Computed values

When MgSnSe2 [P4/mmm] is calculated with revPBE, the computed VBM–CBM gap is 0.00 eV.

When NaN3 [C2/m] (at 6 GPa) is calculated with rev-vdW-DF2, the computed VBM–CBM gap is 4.22 eV.

When hexagonal ordered CdS0.5Se0.5 [P-6m2] (+1.2% (0001) biaxial strain) is calculated with WC, the computed VBM–CBM gap is 0.00 eV.

When rhombohedral PbOsAs2 [R3m] (4 GPa) is calculated with PBEsol, the computed VBM–CBM gap is 0.00 eV.

We ran HSE06@PBE on a two-dimensional crystal of CdGeCl6 and found that its computed VBM–CBM gap is 4.04 eV.

When BaSrIn2O5 [Cc] (+1.5% uniaxial strain along [100]) is calculated with HSE06@PBE, the computed VBM–CBM gap is 2.18 eV.

We ran revTPSS on orthorhombic LuYZrTa [Pmm2] (-2.25% (001) biaxial strain) and found that its computed VBM–CBM gap is 0.00 eV.

We ran HSE06@PBE on B6N5P [Cm] (+1.2% biaxial strain in the (001) plane) and found that its computed VBM–CBM gap is 2.63 eV.

When cubic IrMnSb [F-43m] (at the lattice parameters of NiMnSb) is calculated with PBEsol+SOC, the computed VBM–CBM gap is 0.00 eV.

We ran HSE06@PBE on AlBN2 [Amm2] (at 1 GPa) and found that its computed VBM–CBM gap is 4.46 eV.

We ran HSE06 on orthorhombic ordered Si0.5Sn0.5 [Fmmm] and found that its computed VBM–CBM gap is 0.00 eV.

We ran HSE06+D3(BJ) on a sheet of Ge5SiP6 and found that its computed VBM–CBM gap is 2.40 eV.

We ran PBE on Zn2SnGeO6 [R3] (+1% biaxial strain in the (0001) plane) and found that its computed VBM–CBM gap is 1.53 eV.

We ran PBE on monoclinic Ge3N2P2 [Pm] (+2% (001) biaxial strain) and found that its computed VBM–CBM gap is 0.00 eV.

When trigonal ordered In0.5Ga0.5As [P3m1] (at the lattice parameters of InGaSb2) is calculated with revPBE, the computed VBM–CBM gap is 0.00 eV. When In0.5Ga0.5As (alloy, F-43m) is measured, the band gap is 0.72 eV (polycrystal, 300 K, direct, n = 5e16 to 2.5e18 cm-3, photoconductivity).

When 15R-ZnS [R3m] (ε_[1-100] = -0.5%, uniaxial) is calculated with PBE, the computed VBM–CBM gap is 2.03 eV. As measured, unstrained ZnS (sphalerite, F-43m) has a band gap of 3.54 eV (298 K).